r2SCAN run on rhombohedral Li1 Na2 Sn1 (R3̄m) finished: mass density = 2.94 g/cm^3, ΔE vs. competing phases = 73 meV/atom, cohesive energy = 1.97 eV per atom, density of states at the Fermi level = 0.35 per eV per atom
PBE run on CrVO3 (R3c) finished: mass density = 4.97 g/cm^3, cohesive energy = 5.82 eV per atom
r2SCAN+U+rVV10 run on Be2CrF6 (P21/c) finished: mass density = 2.82 g/cm^3, ΔE vs. competing phases = 33 meV/atom
r2SCAN+rVV10 run on rhombohedral Bi1 Na1 Se2 (R3̄m) finished: mass density = 6.14 g/cm^3, ΔE vs. competing phases = -77 meV/atom, cohesive energy = 3.13 eV per atom; vs lab value: Bi1 Na1 Se2 (NaCl type, disordered cations, Fm-3m): density 6.4 g/cm³ (powder, pycnometer)
r2SCAN+rVV10 run on Rb2O2 (Immm) finished: mass density = 3.92 g/cm^3, ΔE vs. competing phases = -96 meV/atom, cohesive energy = 3.02 eV per atom; vs lab value: density 3.65 g/cm³ (orthorhombic)
PBE run on ThSiO4 (I41/amd) finished: mass density = 6.54 g/cm^3, ΔE vs. competing phases = -11 meV/atom, cohesive energy = 7.23 eV per atom; vs lab value: density 6.669 g/cm³ (thorite, 298 K)
r2SCAN run on cubic Ba1 Sb12 Tc4 (Im3̄) finished: mass density = 7.67 g/cm^3, cohesive energy = 3.55 eV per atom, density of states at the Fermi level = 0.72 per eV per atom
r2SCAN+U run on NaCaMnO4 (Fdd2) finished: mass density = 3.16 g/cm^3, ΔE vs. competing phases = 44 meV/atom
r2SCAN+rVV10 run on KBrF (I4/mmm) finished: mass density = 3.31 g/cm^3, ΔE vs. competing phases = -7 meV/atom, cohesive energy = 3.08 eV per atom
r2SCAN run on orthorhombic Au1 Ba2 Br1 O3 (Cmcm) finished: mass density = 6.18 g/cm^3, ΔE vs. competing phases = 60 meV/atom, cohesive energy = 4.42 eV per atom
r2SCAN+U+rVV10 run on Al(OH)3 (R3c) finished: mass density = 2.74 g/cm^3; vs lab value: Al(OH)3 (hexagonal AH3): density 2.42 g/cm³
r2SCAN run on tetragonal Mg2 Pr1 Zn4 (I4/mmm) finished: mass density = 5.64 g/cm^3, ΔE vs. competing phases = 45 meV/atom, density of states at the Fermi level = 0.36 per eV per atom